Simulation summary

With CCSD(T)//ωB97X-D3(BJ), we obtain for the gas-phase ion-pair formation e⁻ + MoMeF4 → MoF4⁻ + CH3⁺ + e⁻ (remark: not checked against measurements) a minimum energy thermochemically required for the reaction at 0 K of 9.16 eV.